With r²SCAN, we obtain for interstitial S in RhSi in Pnma (most stable site, S next to 1 Si and 3 Rh, host Si displaced off the lattice sites) a Bader charge on S of -0.78 e and a V$_{Bader}$(S) of 14.5 Å3. Calculations on a S-for-O substitution adjacent to a S-for-O substitution in monoclinic HfO$_{2}$ in P2$_{1}$/c (charge 0, on the O site with 3 Hf at 2.04 to 2.14 Å, atom: S with 6 Hf at 2.42 to 3.24 Å, 7 O at 2.64 to 2.92 Å and 1 S at 2.92 Å, part of the defect) with r²SCAN yield a S Bader charge q (ground state) of -1.11 e.